| Formula | System | Method | Remark | Energy of molecular adsorption, with negative values meaning bound [eV] |
|---|---|---|---|---|
| amorphous SiO2 with 4.1 OH per nm² | Mo(CO)6 adsorbed on a full inhibitor layer of 1,3-dimethylimidazol-2-ylidene (bound by IMe + H* → C5H9N2*; 0.7 per nm²), 1.45 nm² cell | HSE06-D3(BJ)//r²SCAN+rVV10 | not checked against measurements; one patch of a glass that a learned potential made; the slab has a lower form | -0.66 |